* bismuth tantalate (space group I4_1/amd, No. 141): PBEsol energy difference ΔE with respect to the Cmmm phase 10.04 meV/atom
* Cd3Al2Sn3C2 (space group P-6m2, No. 187), pressurized to 3 GPa: LDA average DOS within approximately ±0.2 eV of the Fermi level 0.417 states/eV per atom